Computed values

* non-crystalline In–Ga–Zn oxide with [In]:[Ga]:[Zn] = 1:3:6, Zn atom (bonded to 4 O; 3.68 Å from the defect) at interstitial H (charge -1; as H on metal; nearest metals Zn at 1.7 Å, Ga at 1.7 Å, Zn at 2.5 Å, Zn at 2.9 Å and Zn at 3.1 Å): r²SCAN (remark: such values missed their lab check; a learned potential made the glass; usually not the lowest form at this charge) quadrupole coupling C_Q of ⁶⁷Zn 29.8 MHz, field-gradient asymmetry η 0.37
* a-GaZnO (Ga:Zn = 1:2), Zn atom (bonded to 4 O; 3.96 Å from the defect) at an O vacancy with one H 3.8 Å away (charge -1; as H on metal; the missing O was bonded to 2 Ga and 1 Zn; the metals nearest to the vacant site are Zn at 1.7 Å, Ga at 1.8 Å, Zn at 2.1 Å, Zn at 2.4 Å and Zn at 2.8 Å): r²SCAN (remark: such values missed their lab check; a learned potential made the glass; metals trap two of the electrons, and in HSE06 such forms are almost never as stable as charge +1) quadrupole coupling C_Q of ⁶⁷Zn 15.9 MHz, field-gradient asymmetry η 0.59
* non-crystalline In–Ga–Zn oxide with [In]:[Ga]:[Zn] = 2:1:3, Zn atom (bonded to 4 O; 2.46 Å from the defect) at an O vacancy holding two H (charge +2; as one H on metal and a hydroxyl; the missing O was bonded to 3 In and 1 Zn; nearest metals In at 2.1 Å, In at 2.1 Å, Zn at 2.5 Å, In at 2.6 Å and Zn at 3.2 Å): HSE06 on r²SCAN geometries (remark: such values missed their lab check; a learned potential made the glass; the sign means little, as η is near 1) quadrupole coupling C_Q of ⁶⁷Zn 19.2 MHz
* amorphous Ga-Zn oxide (Ga:Zn = 2:1), Zn atom (bonded to 4 O at 1.89 to 1.98 Å), defect-free, quenched sample 6: LAK on r²SCAN geometries (remark: such values missed their lab check; a learned potential made the glass) quadrupole coupling C_Q of ⁶⁷Zn 19.9 MHz
* a-InZnO (In:Zn = 1:5), Zn atom (bonded to 4 O at 2.00 to 2.15 Å), sample 6, generated by quenching, no defect introduced: LAK on r²SCAN geometries (remark: such values missed their lab check; a learned potential made the glass) quadrupole coupling C_Q of ⁶⁷Zn 15.1 MHz
* a-InZnO (In:Zn = 1:2), Zn atom (with a share of the trapped electrons; neighbours O at 1.98, 2.02 and 2.06 Å; nearest metal In at 2.71 Å; 1.79 Å from the defect) at an O vacancy with one H 3.9 Å away (charge -1; as H on metal; the missing O was bonded to 1 In and 3 Zn; the metals nearest to the vacant site are In at 1.7 Å, Zn at 1.8 Å, In at 2.4 Å, In at 2.5 Å and Zn at 3.2 Å): HSE06 on r²SCAN geometries (remark: such values missed their lab check; a learned potential made the glass; it may ionize in a larger cell; metals trap two of the electrons, and in HSE06 such forms are almost never as stable as charge +1; includes a lasting rearrangement of the glass) quadrupole coupling C_Q of ⁶⁷Zn -13.3 MHz, field-gradient asymmetry η 0.56
* a-GaZnO (Ga:Zn = 1:1), Zn atom (bonded to 4 O at 1.93 to 2.03 Å) (the higher in coupling of 2 such), sample 4, generated by quenching, no defect introduced: r²SCAN with semicore states (remark: such values missed their lab check; a learned potential made the glass) quadrupole coupling C_Q of ⁶⁷Zn 17.1 MHz
* non-crystalline In–Ga–Zn oxide with [In]:[Ga]:[Zn] = 1:1:2, Zn atom (bonded to 4 O; 3.43 Å from the defect) at an O vacancy with one H 3.1 Å away (charge -1; as H on metal; the missing O was bonded to 2 Ga and 1 Zn; the metals nearest to the vacant site are In at 1.8 Å, Zn at 2.1 Å, Ga at 2.7 Å, In at 3.0 Å and Ga at 3.1 Å): r²SCAN (remark: such values missed their lab check; a learned potential made the glass; it may ionize in a larger cell; metals trap two of the electrons, and in HSE06 such forms are almost never as stable as charge +1; the sign means little, as η is near 1) quadrupole coupling C_Q of ⁶⁷Zn -15.9 MHz, field-gradient asymmetry η 0.94
* non-crystalline In–Ga–Zn oxide with [In]:[Ga]:[Zn] = 1:3:2, Zn atom (bonded to 4 O; 3.16 Å from the defect) at interstitial H (charge +1; as a hydroxyl; nearest metals Ga at 2.3 Å, Zn at 2.4 Å, Zn at 2.5 Å, Zn at 2.7 Å and Ga at 2.9 Å): HSE06 on r²SCAN geometries (remark: such values missed their lab check; a learned potential made the glass; includes a lasting rearrangement of the glass) quadrupole coupling C_Q of ⁶⁷Zn 26.8 MHz
* a-InZnO (In:Zn = 1:3), Zn atom (bonded to 3 O; to 4 O without the defect; 3.16 Å from the defect) at an O vacancy holding two H (charge 0; as two H on metals; the missing O was bonded to 4 Zn; nearest metals Zn at 1.7 Å, Zn at 2.0 Å, Zn at 2.5 Å, Zn at 3.1 Å and Zn at 3.4 Å): LAK on r²SCAN geometries (remark: such values missed their lab check; a learned potential made the glass; includes a lasting rearrangement of the glass) quadrupole coupling C_Q of ⁶⁷Zn 53.8 MHz
* non-crystalline In–Ga–Zn oxide with [In]:[Ga]:[Zn] = 1:1:4, Zn atom (bonded to 5 O; to 4 O without the defect; 2.94 Å from the defect) at interstitial H (charge -1; as a hydroxyl; nearest metals Zn at 2.3 Å, Zn at 2.5 Å, Zn at 2.5 Å, Zn at 2.6 Å and Ga at 2.9 Å): r²SCAN (remark: such values missed their lab check; a learned potential made the glass; it may ionize in a larger cell; metals trap two of the electrons, and in HSE06 such forms are almost never as stable as charge +1; includes a lasting rearrangement of the glass) quadrupole coupling C_Q of ⁶⁷Zn -15.2 MHz, field-gradient asymmetry η 0.34
* non-crystalline In–Ga–Zn oxide with [In]:[Ga]:[Zn] = 1:4:1, Zn atom (bonded to 4 O; 2.58 Å from the defect) at interstitial H (charge -1; as a hydroxyl; nearest metals Ga at 2.3 Å, Zn at 2.6 Å, Ga at 2.6 Å, In at 2.8 Å and Zn at 2.9 Å): r²SCAN (remark: such values missed their lab check; a learned potential made the glass; metals trap two of the electrons, and in HSE06 such forms are almost never as stable as charge +1; includes a lasting rearrangement of the glass) quadrupole coupling C_Q of ⁶⁷Zn -26.1 MHz, field-gradient asymmetry η 0.52
* non-crystalline In–Ga–Zn oxide with [In]:[Ga]:[Zn] = 2:1:1, Zn atom (bonded to 4 O; 3.11 Å from the defect) at an O vacancy holding one H (charge -1; as H on metal; the missing O was bonded to 3 In and 1 Zn; nearest metals In at 1.8 Å, In at 2.1 Å, Zn at 2.2 Å, In at 2.3 Å and Ga at 3.2 Å): r²SCAN (remark: such values missed their lab check; a learned potential made the glass; it may ionize in a larger cell; metals trap two of the electrons, and in HSE06 such forms are almost never as stable as charge +1) quadrupole coupling C_Q of ⁶⁷Zn -13.4 MHz, field-gradient asymmetry η 0.77
* amorphous In-Zn oxide (In:Zn = 1:1), Zn atom (neighbours O at 1.95, 1.95 and 2.08 Å; H at 1.61 Å; nearest metal Zn at 2.72 Å; 1.61 Å from the defect) at interstitial H (charge -1; as H on metal; nearest metals Zn at 1.6 Å, Zn at 1.6 Å, In at 2.9 Å, In at 2.9 Å and In at 3.2 Å): LAK on r²SCAN geometries (remark: such values missed their lab check; a learned potential made the glass; usually not the lowest form at this charge; includes a lasting rearrangement of the glass; the sign means little, as η is near 1) quadrupole coupling C_Q of ⁶⁷Zn 22.4 MHz, field-gradient asymmetry η 0.93
* amorphous In-Zn oxide (In:Zn = 2:1), Zn atom (bonded to 4 O at 1.89 to 2.06 Å), defect-free, quenched sample 4: LAK on r²SCAN geometries (remark: such values missed their lab check; a learned potential made the glass) quadrupole coupling C_Q of ⁶⁷Zn 25.0 MHz
* non-crystalline In–Ga–Zn oxide with [In]:[Ga]:[Zn] = 2:1:2, Zn atom (bonded to 5 O; 3.29 Å from the defect) at an O vacancy holding two H (charge +2; as one H on metal and a hydroxyl; the missing O was bonded to 3 In and 1 Zn; nearest metals Zn at 1.9 Å, In at 2.1 Å, In at 2.2 Å, Ga at 3.7 Å and In at 3.8 Å): r²SCAN (remark: such values missed their lab check; a learned potential made the glass) quadrupole coupling C_Q of ⁶⁷Zn 11.9 MHz, field-gradient asymmetry η 0.52